Calculated properties

Pt2PdSi4 (space group R-3m), Ag-for-Pt substitution (AgPt), 1 in 8 / optB86b-vdW / mean density of states in a window of roughly ±0.4 eV centred on E_F 0.325 states/eV per atom
Ca2Au3Zn4Al (space group P-4m2) / DFT (r2SCAN) / mean density of states in a window of roughly ±0.4 eV centred on E_F 0.387 states/eV per atom
RhBiSe (space group P2_13), Ru-for-Rh substitution (RuRh), 1 in 8 / hybrid DFT (HSE06) / calculated largest spacing between adjacent energy levels near the Fermi level 0.668 eV / calculated energy of the lowest unoccupied state relative to the highest occupied state 0.000 eV
Cd5STe4 (space group Cm), neutral Te vacancy (site 4 of 4), 30-atom cell / DFT (r2SCAN) / mean outward displacement of first-shell atoms from the defect site -0.437 Å / largest atomic shift in the host crystal 0.917 Å
CaMg2Ir(100) surface (space group Cmcm), 10.6 Å film / DFT-PBEsol / work function φ 3.42 eV
SnGe (space group Cm), neutral Sn vacancy (VSn) (next to 3 Ge and 1 Sn), 36-atom cell, Ge-rich / DFT (LDA) (remark: doubtful: a label or description may not fit the structure that was computed) / E_form 2.00 eV
IrZn2Ge(0001) surface (space group P6_3/mmc), 4.1 Å film / r²SCAN+rVV10 (remark: doubtful) / work function φ 3.63 eV
Sc2AsSb (space group R-3m), Te-for-Sb substitution (TeSb), 1 in 7 / DFT (LDA) / mean density of states in a window of roughly ±0.4 eV centred on E_F 0.237 states/eV per atom
Au4Cu (space group I4/m), (100) surface, 6.4 Å film / vdW-DF-cx / work function φ 4.86 eV
Ti4Cu3Al (space group P4mm), neutral Cu vacancy (VCu) (site 3 of 3), 32-atom cell / hybrid DFT (HSE06) / mean density of states in a window of roughly ±0.4 eV centred on E_F 0.379 states/eV per atom
Ca6Pt5Au (space group Immm) / DFT-PBEsol / lowest optical phonon frequency at Γ (imaginary shown as negative) 22.74 cm^-1
AuZnGe(110) surface (space group F-43m), 4.3 Å film / DFT-PBEsol / surface energy 0.90 J/m²